A Mo atom occupying a W lattice site in CrWO4 (Cmmm) (1 in 4) was studied in GGA-PBEsol (remark: not the ground state), where its DOS near E_F (about ±0.4 eV) equals 0.317 states/eV per atom, its spin polarization ratio near the Fermi energy equals 7.52 %, its total magnetic moment per cell equals 13.04 μ_B and its max. atomic spin moment m_s equals 2.475 μ_B. CrMgF6 (R-3) was studied in HSEsol, where its calculated energy gap between occupied and unoccupied states equals 2.990 eV and its max. atomic spin moment m_s equals 1.715 μ_B. The (100) surface of AuAsTe (C2/m) (17.7 Å film) was studied in r²SCAN (remark: doubtful), where its DOS near E_F (about ±0.2 eV) equals 0.326 states/eV per atom. Within GGA-PBEsol, a (110)-oriented surface of SnCu2S2Se (Cmc2_1) (17.3 Å film) is found to have an E_surf of 0.45 J/m². La2MnCo3As4 (P-4m2) was studied in PBEsol+DMFT (remark: not the ground state), where its largest paramagnetic-state d-shell local moment at long times equals 3.436 μ_B and its highest instantaneous on-site magnetic moment of the d electrons equals 3.603 μ_B. Within r²SCAN, a (10-11)-oriented surface of dizirconium carbide (R-3m) (11.3 Å film) is found to have a DOS near E_F (about ±0.2 eV) of 0.598 states/eV per atom. The (100) surface of KLiCrO4 (I-4) (13.8 Å film) was studied in HSE06, where its average nearest-neighbour interatomic distance equals 1.825 Å, its extent of the slab's atomic coordinates along the surface normal equals 12.65 Å and its shortest interatomic distance equals 1.606 Å. Within r²SCAN, a Pd atom occupying an Al lattice site in B3 aluminum monophosphide (1 in 27) is found to have an a-axis lattice constant of 5.477 Å, an average of the 4 shortest interatomic distances from the doping site of 2.373 Å and a volume change per atom of -0.157 %.